| Formula | Symmetry | Case | expt. | Functional | Remark | Result |
|---|---|---|---|---|---|---|
| tetragonal MnGaGe | #129 | - | ordered moment 1.66 μB (Cu2Sb type, for Mn, M(I) site) | HSEsol | - | density of electronic states g(E) within roughly 0.4 eV on either side of the Fermi level 0.322 states/eV per atom; spin polarization near the Fermi level -26.60 %; highest spin moment of any atom 3.398 Bohr magnetons |
| AuCuSi | F-43m | - | - | AM05 | doubtful | density of electronic states g(E) within roughly 0.4 eV on either side of the Fermi level 0.388 states/eV per atom |
| monoclinic SrCa2Zn2 | #12 | - | - | HISS | - | density of electronic states g(E) within roughly 0.4 eV on either side of the Fermi level 0.665 states/eV per atom |
| cubic Sr4Zn | #221 | Al_{Zn}, 1 out of 8 | - | HSE06 | - | density of electronic states g(E) within roughly 0.4 eV on either side of the Fermi level 1.119 states/eV per atom |
| rhombohedral Al8C3N4 | #166 | H_{N} (site 2 of 2), 1 out of 12 | - | HSE12s | - | density of electronic states g(E) within roughly 0.4 eV on either side of the Fermi level 0.062 states/eV per atom |
| orthorhombic Ba4Ag3Cu | #25 | - | - | LDA | - | density of electronic states g(E) within roughly 0.4 eV on either side of the Fermi level 0.689 states/eV per atom |
| TiO | P-62m | Rh substituting for Ti (3-fold site), 1 in 18 | - | HSE06 | - | density of electronic states g(E) within roughly 0.4 eV on either side of the Fermi level 0.165 states/eV per atom |
| rhombohedral Hf6CN5 | #148 | P_{N} (site 1 of 3), 1 out of 20 | - | PBEsol | - | density of electronic states g(E) within roughly 0.4 eV on either side of the Fermi level 0.234 states/eV per atom |
| rhombohedral In4AlAs3Sb2 | #160 | Bi_{Sb} (next to 4 In), 1 out of 8 | - | vdW-DF3-opt2 | - | density of electronic states g(E) within roughly 0.4 eV on either side of the Fermi level 0.068 states/eV per atom |
| trigonal Mg2Ga | #159 | - | - | PBEsol | - | density of electronic states g(E) within roughly 0.4 eV on either side of the Fermi level 0.342 states/eV per atom |
| half-Heusler MgCuSb | #216 | Ag_{Mg}, 25% Ag substitution | - | PBEsol | - | density of electronic states g(E) within roughly 0.4 eV on either side of the Fermi level 0.222 states/eV per atom |
| hexagonal LaPd2Al3 | #191 | In_{Al}, 16.7% In substitution | - | rSCAN | - | density of electronic states g(E) within roughly 0.4 eV on either side of the Fermi level 0.446 states/eV per atom |